{"compound": "SnV3O8", "space_group": "P1", "method": "r2SCAN+U", "density [g/cm³]": 5.34, "energy above competing phases [meV/atom]": 32}
{"compound": "Ca3Ga3N5", "space_group": "P-1", "method": "r2SCAN", "density [g/cm³]": 4.37, "energy above competing phases [meV/atom]": 35, "cohesive energy [eV/atom]": 4.36}